formula & symmetry & system & method & remark & result \\
\hline
Ag & No. 139 & - & vdW-DF2 & - & near-Fermi-level density of states (DOS, window half-width ≈ 0.4 eV) 0.269 states/eV per atom \\
NbW3S8 & No. 25 & +2.25% shear strain between [100] and [001] & GFN1-xTB (tight binding) & - & near-Fermi-level density of states (DOS, window half-width ≈ 0.4 eV) 0.310 states/eV per atom; elastic strain energy 1.765 meV per atom; shearing stress 1.492 GPa \\
LiC12 & No. 191 & - & GFN1-xTB (tight binding) & - & near-Fermi-level density of states (DOS, window half-width ≈ 0.4 eV) 0.111 states/eV per atom \\
Li2Ni3NbO8 & No. 186 & -1.5% biaxial strain in the (0001) plane & GGA-PBE & doubtful: the average over energy may be far from the value at the Fermi level itself, and can even change the other way & near-Fermi-level density of states (DOS, window half-width ≈ 0.4 eV) 0.375 states/eV per atom; spin polarization near the Fermi level 85.97 % \\
CuAl5 & No. 164 & on the lattice of TiAl5 & WC & - & near-Fermi-level density of states (DOS, window half-width ≈ 0.4 eV) 0.381 states/eV per atom \\
CsOs2S6 & No. 227 & - & r²SCAN & - & near-Fermi-level density of states (DOS, window half-width ≈ 0.4 eV) 0.932 states/eV per atom \\
NbW3S7Se & No. 8 & -2% uniaxial strain along [100] & PBE+D3(BJ) & - & near-Fermi-level density of states (DOS, window half-width ≈ 0.4 eV) 0.232 states/eV per atom; elastic strain energy 1.942 meV per atom; uniaxial tensile stress (negative in compression) -1.615 GPa \\
TiV2NbO8 & No. 6 & - & PBE+U & - & near-Fermi-level density of states (DOS, window half-width ≈ 0.4 eV) 0.224 states/eV per atom; spin polarization near the Fermi level 70.21 %; largest local spin magnetic moment μ_spin 1.472 μ_B \\
Ta2Ti3Si & No. 194 & on the lattice of Ta2V3Si & GGA-PBEsol & - & near-Fermi-level density of states (DOS, window half-width ≈ 0.4 eV) 1.089 states/eV per atom \\
Ru2CoPtSi8 & No. 160 & - & r²SCAN & - & near-Fermi-level density of states (DOS, window half-width ≈ 0.4 eV) 0.339 states/eV per atom \\
Co3Ni3Sn4S4 & No. 8 & -0.8% biaxial strain in the (001) plane & LDA & - & near-Fermi-level density of states (DOS, window half-width ≈ 0.4 eV) 0.633 states/eV per atom \\
SnTe2 & No. 227 & - & GGA-PBE & - & near-Fermi-level density of states (DOS, window half-width ≈ 0.4 eV) 0.630 states/eV per atom \\
Sn5Cu3O8 & No. 99 & -2.25% biaxial strain in the (001) plane & GGA-PBEsol & - & near-Fermi-level density of states (DOS, window half-width ≈ 0.4 eV) 0.258 states/eV per atom \\
Mo4GaSe4S4 & No. 8 & -2.25% uniaxial strain along [001], other dimensions held & GGA-PBEsol & doubtful & near-Fermi-level density of states (DOS, window half-width ≈ 0.4 eV) 0.324 states/eV per atom; spin polarization near the Fermi level -13.99 % \\
Ba3Ru2S7 & No. 12 & at 1 GPa & r²SCAN & - & near-Fermi-level density of states (DOS, window half-width ≈ 0.4 eV) 0.695 states/eV per atom \\
HfTa2Nb3C6 & No. 8 & -3% biaxial strain in the (100) plane & r²SCAN & - & near-Fermi-level density of states (DOS, window half-width ≈ 0.4 eV) 0.300 states/eV per atom \\
Ti8C5 & No. 166 & - & LDA & - & near-Fermi-level density of states (DOS, window half-width ≈ 0.4 eV) 0.513 states/eV per atom \\
orthorhombic Ni4B3 & - & - & r²SCAN & - & near-Fermi-level density of states (DOS, window half-width ≈ 0.4 eV) 0.326 states/eV per atom \\
PtPb2 & No. 157 & - & GGA-PBE & - & near-Fermi-level density of states (DOS, window half-width ≈ 0.4 eV) 0.540 states/eV per atom \\
WMoN2 & No. 187 & -1.2% biaxial strain in the (0001) plane & vdW-DF-C09 & - & near-Fermi-level density of states (DOS, window half-width ≈ 0.4 eV) 0.467 states/eV per atom \\
NbSi5C6 & No. 156 & - & GFN1-xTB (tight binding) & - & near-Fermi-level density of states (DOS, window half-width ≈ 0.4 eV) 0.306 states/eV per atom \\
Mo3ReS4Te4 & Pm & +2.4% biaxial strain in the (001) plane & r²SCAN & - & near-Fermi-level density of states (DOS, window half-width ≈ 0.4 eV) 0.353 states/eV per atom \\
Li2Pt7Pd7 & No. 8 & - & GGA-PBEsol & - & near-Fermi-level density of states (DOS, window half-width ≈ 0.4 eV) 1.087 states/eV per atom \\
BaLaAg10 & No. 47 & - & r²SCAN & - & near-Fermi-level density of states (DOS, window half-width ≈ 0.4 eV) 0.433 states/eV per atom \\
Hf8Al4CN3 & No. 164 & - & GGA-PBEsol & - & near-Fermi-level density of states (DOS, window half-width ≈ 0.4 eV) 0.335 states/eV per atom \\
W3MoGeSi7 & No. 8 & +1.2% biaxial strain in the (001) plane & GGA-PBEsol & - & near-Fermi-level density of states (DOS, window half-width ≈ 0.4 eV) 0.146 states/eV per atom; elastic strain energy 6.107 meV per atom; ⟨σ∥⟩ (tension positive) 5.971 GPa \\
Sn2MgO3 & No. 67 & - & rev-vdW-DF2 & - & near-Fermi-level density of states (DOS, window half-width ≈ 0.4 eV) 0.049 states/eV per atom \\
Au10SnBi & No. 5 & -1.6% uniaxial strain along [100] & GGA-PBE & - & near-Fermi-level density of states (DOS, window half-width ≈ 0.4 eV) 0.314 states/eV per atom; elastic strain energy 0.890 meV per atom; uniaxial tensile stress (negative in compression) -0.666 GPa \\
VTa2NbO8 & No. 35 & - & GGA-PBEsol & - & near-Fermi-level density of states (DOS, window half-width ≈ 0.4 eV) 0.406 states/eV per atom; spin polarization near the Fermi level 28.85 %; largest local spin magnetic moment μ_spin 1.977 μ_B \\
Mo2S3Te & No. 46 & - & GGA-PBEsol & - & near-Fermi-level density of states (DOS, window half-width ≈ 0.4 eV) 0.461 states/eV per atom \\
HfZr2NbO8 & Pmm2 & - & GGA-PBEsol & doubtful & near-Fermi-level density of states (DOS, window half-width ≈ 0.4 eV) 0.259 states/eV per atom \\
Nb2VN3 & No. 12 & +3% biaxial strain in the (001) plane & GGA-PBEsol & - & near-Fermi-level density of states (DOS, window half-width ≈ 0.4 eV) 0.323 states/eV per atom; elastic strain energy 33.97 meV per atom; ⟨σ∥⟩ (tension positive) 17.78 GPa \\